HfTi$_2$MoN$_4$ (hafnium titanium molybdenum nitride) (P$\bar{3}$m1), (11$\bar{2}$0) face, thickness t = 4.4 Å
functional: DFT (PBEsol)
E$_{surf}$: 2.70 J/m2

YNbSi (P4/nmm), (001) surface, 15.4 Å film
functional: r2SCAN meta-GGA
E$_{surf}$: 0.88 J/m2

Ge$_8$SSe$_3$Te$_4$ (Pm)
functional: r²SCAN+rVV10
lattice parameter along the a axis: 8.401 Å
b lattice parameter: 4.050 Å
lattice parameter c: 11.76 Å

CoBaTe2O8 (C2/m, No. 12), (100) surface plane, 8.4 Å slab
functional: r2SCAN meta-GGA
net spin moment: 0.25 μ_B/atom

ZrTiMo$_2$Si$_4$ (zirconium titanium molybdenum silicide) (Pmm2), Ta-on-Zr substitution, site fraction 1/4
functional: r2SCAN meta-GGA
lattice parameter along the a axis: 3.041 Å
b lattice parameter: 7.788 Å
lattice parameter c: 5.276 Å
average bond length at the dopant site (12 nearest neighbors): 2.861 Å
relative variation of the volume per atom: -1.053 %

SnSi6C (P3m1)
functional: optB88-vdW
remark: doubtful
average DOS within approximately ±0.4 eV of the Fermi level: 0.150 states/eV per atom

V-Mn compound V$_{10}$Mn (C2/m), (100) face, thickness t = 6.9 Å
functional: r²SCAN+rVV10
average DOS within approximately ±0.2 eV of the Fermi level: 1.241 states/eV per atom

Sr$_2$ZnNP (P2$_1$/m)
functional: r2SCAN meta-GGA
ΔE$_f$: -0.97 eV per atom